YAl4N5 (space group I4/m)
functional: PET-OMAD-S (machine-learned potential)
lowest optical phonon at the zone centre (negative if imaginary): -169.6 cm⁻¹

FeLa2BiO6 (space group R-3)
functional: MACE-MPA-0 (machine-learned potential)
lowest optical phonon at the zone centre (negative if imaginary): 83.19 cm⁻¹

WNbSi4 (space group Cmmm)
functional: PET-OMAD-S (machine-learned potential)
lowest optical phonon at the zone centre (negative if imaginary): 175.9 cm⁻¹

BaGa2 (space group P4/nmm)
functional: PET-OMAD-S (machine-learned potential)
lowest optical phonon at the zone centre (negative if imaginary): 64.13 cm⁻¹

BaSrZr2O6 (space group Amm2)
functional: GGA-PBEsol
lowest optical phonon at the zone centre (negative if imaginary): -30.61 cm⁻¹

lead zirconate titanate 50/50 (space group P4mm), biaxial ε∥ = +2.4%, (001) plane
functional: PET-OMat-S (machine-learned potential)
lowest optical phonon at the zone centre (negative if imaginary): -135.9 cm⁻¹

Ba2SrZr3O9 (space group Amm2)
functional: SevenNet-l3i5 (machine-learned potential)
lowest optical phonon at the zone centre (negative if imaginary): 24.88 cm⁻¹

wurtzite indium mononitride
functional: GGA-PBEsol
lowest optical phonon at the zone centre (negative if imaginary): 83.93 cm⁻¹

Hf2TiVSi4 (space group Pmm2)
functional: MACE-MPA-0 (machine-learned potential)
lowest optical phonon at the zone centre (negative if imaginary): -46.96 cm⁻¹

TaCrAlC (space group P6_3mc)
functional: MACE-MPA-0 (machine-learned potential)
lowest optical phonon at the zone centre (negative if imaginary): 67.71 cm⁻¹

Mo2SSe2Te (space group P3m1), +1.5% (0001) biaxial strain, out-of-plane dimension fixed
functional: LDA
lowest optical phonon at the zone centre (negative if imaginary): 26.05 cm⁻¹

TaWMo4P6 (space group Pmm2)
functional: PET-MAD-S 1.6 (machine-learned potential)
lowest optical phonon at the zone centre (negative if imaginary): 117.1 cm⁻¹

ordered Sn0.25Si0.75 (space group P-4m2)
functional: r²SCAN
lowest optical phonon at the zone centre (negative if imaginary): 108.5 cm⁻¹

SiSn (space group Pmma), -1.5% biaxial strain in the (001) plane
functional: GFN1-xTB (tight binding)
lowest optical phonon at the zone centre (negative if imaginary): 10.76 cm⁻¹

CsPbBr2I (space group P4/mmm)
functional: PET-OMat-S (machine-learned potential)
lowest optical phonon at the zone centre (negative if imaginary): -26.86 cm⁻¹

Pt2CdCoO4 (space group P2/m)
functional: MACE-MPA-0 (machine-learned potential)
lowest optical phonon at the zone centre (negative if imaginary): 54.59 cm⁻¹

ordered Hf0.5Zr0.5O2 (space group Cmmm), uniaxial [001] strain of +1.6%
functional: GGA-PBEsol
lowest optical phonon at the zone centre (negative if imaginary): 106.0 cm⁻¹
mean electronic relative permittivity: 4.963
long-wavelength refractive index (mean over directions): 2.228

In3AlNAs3 (space group P3m1)
functional: PET-MAD-S 1.6 (machine-learned potential)
lowest optical phonon at the zone centre (negative if imaginary): 37.19 cm⁻¹

ordered W0.5Mo0.5S2 (space group P-6m2), biaxial ε∥ = +2%, (0001) plane
functional: PET-OMAD-S+D3(BJ) (machine-learned potential)
lowest optical phonon at the zone centre (negative if imaginary): 35.13 cm⁻¹

Cs2MoNaF6 (space group Fm-3m), biaxial ε∥ = +2.4%, (111) plane
functional: PET-OMat-S (machine-learned potential)
lowest optical phonon at the zone centre (negative if imaginary): 59.74 cm⁻¹

HfZr2CN2 (space group C2/m)
functional: PET-OMat-S (machine-learned potential)
lowest optical phonon at the zone centre (negative if imaginary): 101.1 cm⁻¹

indium(II) selenide, two-dimensional crystal, in-plane strain: +3%, biaxial
functional: LDA
lowest optical phonon at the zone centre (negative if imaginary): 36.83 cm⁻¹

Ni3RhAl4 (space group Im-3m)
functional: PET-OMat-S (machine-learned potential)
lowest optical phonon at the zone centre (negative if imaginary): 109.2 cm⁻¹

GaAl2Sb3 (space group P3m1), under 2 GPa pressure
functional: GGA-PBEsol
lowest optical phonon at the zone centre (negative if imaginary): 41.41 cm⁻¹

LaCu2 (space group P6/mmm)
functional: GGA-PBE
lowest optical phonon at the zone centre (negative if imaginary): 111.5 cm⁻¹

ordered Sc0.75Al0.25N (space group Cmmm)
functional: GGA-PBE
lowest optical phonon at the zone centre (negative if imaginary): 165.3 cm⁻¹

zinc tin nitride (space group R-3m)
functional: PBE+D3(BJ)
lowest optical phonon at the zone centre (negative if imaginary): 97.03 cm⁻¹

ZrHf2SSe5 (space group P3m1)
functional: r2SCAN+rVV10
lowest optical phonon at the zone centre (negative if imaginary): 18.27 cm⁻¹

PtNiGeSi (space group Pm)
functional: MACE-MPA-0 (machine-learned potential)
lowest optical phonon at the zone centre (negative if imaginary): 77.93 cm⁻¹

SnSi7C8 (space group Pm), +4.5% shear strain between [010] and [001]
functional: GGA-PBE
lowest optical phonon at the zone centre (negative if imaginary): 120.4 cm⁻¹
mean electronic relative permittivity: 7.545
long-wavelength refractive index (mean over directions): 2.747

titanium(IV) oxide (space group P4_2/nmc), under 2 GPa pressure
functional: GGA-PBE
lowest optical phonon at the zone centre (negative if imaginary): -74.52 cm⁻¹

TaVO4 (space group Pmmm)
functional: PET-OMat-S (machine-learned potential)
lowest optical phonon at the zone centre (negative if imaginary): -85.74 cm⁻¹